First-principles data

crystal	case	method	remark	shortest adsorbate-to-substrate Al–Co bond distance [Å]	shortest adsorbate-to-substrate H–Co bond distance [Å]	aluminum–nitrogen bond length in the adsorbate [Å]	longest C–N bond in the adsorbed species [Å]	longest Al–H bond in the adsorbed species [Å]
AlH3(N(CH3)3) adsorbed on Al/Co-terminated CoAl(110) precovered with 17.6 Co per nm²	lateral cell area: 0.91 nm²	rev-vdW-DF2	an adsorbed state may be short-lived; it may split as it lands	2.43	1.57	2.09	1.49	1.87